DFT results

* PdNiGe$_2$ in Pmn2$_1$, No. 31: PBEsol density of states within about 0.2 eV of the Fermi energy 0.262 states/eV per atom
* CdSnTe$_2$ in R$\bar{3}$m, No. 166, (11$\bar{2}$0)-oriented surface, 6.7 Å thick layer: LDA WF 4.87 eV
* HfSnS$_2$Se$_2$ in Cm, No. 8, 2D sheet, layer number N = 1: LDA density of states within about 0.2 eV of the Fermi energy 0.189 states/eV per atom
* TiNb$_4$AlC$_2$ in P$\bar{6}$m2, No. 187, Cd$_\text{Al}$, on 1 of 4 sublattice sites: PBEsol mean dopant-site bond length (CN = 12) 2.993 Å
* BaPbHfZrO$_6$ in Pmmm, No. 47: mBJ (remark: doubtful) harmonic mean of the directional hole effective masses 0.671 m₀
* Pb3SSeTe in I4mm, (100) slab, 4.4 Å film: HSE06 theoretical direct band gap 1.982 eV
* B2 YIr in Pm$\bar{3}$m, No. 221, (110)-oriented surface, 4.8 Å thick layer: PBEsol WF 3.53 eV
* Zr3Si3N8 in R3, neutral Cu interstitial, 28-atom cell: PBEsol maximum host-atom displacement Δr$_{max}$ 0.278 Å
* wurtzite ZnS in P63mc, (10-10) surface, 6.7 Å film: HSE06@PBE valence band maximum below the vacuum level 6.85 eV; vs experimental value: ZnS (phase not stated): ionisation energy = 7.5 eV
* Cd$_2$ZnTe$_3$ in I$\bar{4}$m2, No. 119: PBEsol lattice constant a 4.479 Å, c-axis length 19.19 Å
* epsilon-iron monosilicide in P2$_1$3, No. 198, (001)-oriented surface, 8.8 Å thick layer: r2SCAN (remark: doubtful) WF 4.60 eV
* Cd$_2$I$_3$Cl, 2D sheet: PBE0@PBE electron affinity (EA) 3.43 eV
* Ge$_3$Si$_5$ in R3m, No. 160, Si$_\text{Ge}^{0}$ (site 1 of 3), germanium-rich, 32 atoms/cell: PBE (remark: doubtful: it includes the strain energy of another functional's geometry) defect formation energy -0.13 eV
* SnGeO$_4$, 2D sheet: PBE electron affinity (EA) 5.84 eV
* Fe$_9$CoPt$_2$ in P2/m, No. 10: MACE-MPA-0 (machine-learned potential) G$_{VRH}$ 72.77 GPa, VRH Young's modulus 195.4 GPa, Voigt-Reuss-Hill Poisson ratio ν$_{VRH}$ 0.343
* Fe$_2$Ni$_2$AsP in R$\bar{3}$m, No. 166, (11$\bar{2}$0)-oriented surface, 3.7 Å thick layer: PW91 (remark: doubtful: it includes the strain energy of another functional's geometry) surface energy 1.27 J/m2